Computed values

We ran GGA-PBEsol on the (010) facet of Ta<sub>3</sub>Al in Cmcm (9.5 Å film) and found that its electronic density of states near the Fermi level (within about 0.2 eV) is 0.916 states/eV per atom.

When the (110) surface of MgHf2Ir3 in P4/mmm (8.9 Å film) is calculated with mBEEF (remark: doubtful), the electronic density of states near the Fermi level (within about 0.2 eV) is 0.519 states/eV per atom.

When the (10-11) facet of Pt<sub>7</sub>Ag<sub>6</sub> in R-3m (4.5 Å film) is calculated with LDA, the electronic density of states near the Fermi level (within about 0.2 eV) is 0.939 states/eV per atom.

We ran r²SCAN on SrIr2Si2 in I4/mmm and found that its electronic density of states near the Fermi level (within about 0.2 eV) is 0.247 states/eV per atom.

We ran r2SCAN+SOC on the (11-20) facet of Hf<sub>2</sub>WTiC<sub>4</sub> in R3m (4.7 Å film) and found that its electronic density of states near the Fermi level (within about 0.2 eV) is 0.420 states/eV per atom.

We ran r²SCAN on the (100) facet of TaCo<sub>4</sub>Ga<sub>3</sub> in I4/mmm (10.2 Å film) and found that its electronic density of states near the Fermi level (within about 0.2 eV) is 0.457 states/eV per atom, its spin polarisation in the vicinity of the Fermi level is -11.96 % and its highest spin magnetic moment among all atomic sites is 1.311 Bohr magnetons.

We ran r²SCAN on the (10-11) surface of MgNi2In4 in R-3m (7.4 Å film) (remark: doubtful) and found that its electronic density of states near the Fermi level (within about 0.2 eV) is 0.526 states/eV per atom.

When the (10-10) surface of Zr6PdTe2 in P-62m (6.7 Å film) is calculated with HISS, the electronic density of states near the Fermi level (within about 0.2 eV) is 1.250 states/eV per atom.

When a (001) thin film of NbIr (about 10 Å thick, with V for the outermost Nb) is calculated with HSE, the electronic density of states near the Fermi level (within about 0.2 eV) is 0.514 states/eV per atom.

When the (101) facet of TiBi<sub>4</sub> in P4/mcc (8.9 Å film) is calculated with HSE (remark: doubtful: the average over energy may be far from the value at the Fermi level itself, and can even change the other way), the electronic density of states near the Fermi level (within about 0.2 eV) is 0.400 states/eV per atom.

We ran HSE on the (100) facet of CaMgCu in P4/nmm (8.5 Å film) and found that its electronic density of states near the Fermi level (within about 0.2 eV) is 0.433 states/eV per atom.

We ran r2SCAN+D3(BJ) on the (001) facet of ScNbB<sub>3</sub> in Cmcm (9.3 Å film) and found that its electronic density of states near the Fermi level (within about 0.2 eV) is 0.345 states/eV per atom.

We ran mBEEF on a (100) thin film of Pd<sub>2</sub>Au<sub>3</sub>In<sub>2</sub> (about 9 Å thick (on the ordered crystal's own axes)) (remark: doubtful) and found that its electronic density of states near the Fermi level (within about 0.2 eV) is 0.398 states/eV per atom.

When La<sub>3</sub>ZnIn<sub>2</sub> in P4/mmm is calculated with GGA-PBEsol, the electronic density of states near the Fermi level (within about 0.2 eV) is 0.869 states/eV per atom, the polycrystalline shear modulus in the Voigt-Reuss-Hill approximation is 23.14 GPa, the VRH Young's modulus is 60.46 GPa, the C<sub>11</sub> is 67.08 GPa, the C<sub>12</sub> is 40.28 GPa and the C<sub>13</sub> is 47.09 GPa.

We ran GGA-PBEsol on Cu₂PrSi₂ in I4/mmm, #139 and found that its electronic density of states near the Fermi level (within about 0.2 eV) is 1.703 states/eV per atom, its spin polarisation in the vicinity of the Fermi level is 83.48 % and its highest spin magnetic moment among all atomic sites is 1.826 Bohr magnetons. When it is measured, the ordered moment is 2.5 μB (for Pr).

When the (100) facet of CaRh<sub>2</sub>Ge<sub>2</sub> in P4/nmm (4.2 Å film) is calculated with SOGGA, the electronic density of states near the Fermi level (within about 0.2 eV) is 0.561 states/eV per atom.

We ran HSE on YCo<sub>2</sub>Si<sub>2</sub> in I4/mmm and found that its electronic density of states near the Fermi level (within about 0.2 eV) is 0.222 states/eV per atom.

When the (11-20) facet of Ta<sub>2</sub>CN in P3m1 (4.8 Å film) is calculated with GGA-PBEsol, the electronic density of states near the Fermi level (within about 0.2 eV) is 0.395 states/eV per atom.

We ran r²SCAN on LaCoAs2 in P4/nmm and found that its electronic density of states near the Fermi level (within about 0.2 eV) is 0.581 states/eV per atom, its spin polarisation in the vicinity of the Fermi level is 15.24 % and its highest spin magnetic moment among all atomic sites is 0.830 Bohr magnetons.

When the (001) surface of PdSbF6 in Fm-3m (12.5 Å film) is calculated with MGGAC, the electronic density of states near the Fermi level (within about 0.2 eV) is 0.670 states/eV per atom.

When the (101) facet of BaYCo<sub>4</sub>P<sub>4</sub> in P4/mmm (7.0 Å film) is calculated with HISS, the electronic density of states near the Fermi level (within about 0.2 eV) is 0.160 states/eV per atom.

We ran r²SCAN on the (001) facet of ScPtGe in Pnma (3.7 Å film) and found that its electronic density of states near the Fermi level (within about 0.2 eV) is 0.610 states/eV per atom.

We ran optPBE-vdW on the (101) facet of MoPt<sub>5</sub>Cu<sub>4</sub> in P4/mmm (8.2 Å film) and found that its electronic density of states near the Fermi level (within about 0.2 eV) is 0.805 states/eV per atom.

We ran LDA on the (110) facet of CaYS<sub>2</sub> in P4/mmm (11.0 Å film) and found that its electronic density of states near the Fermi level (within about 0.2 eV) is 0.298 states/eV per atom.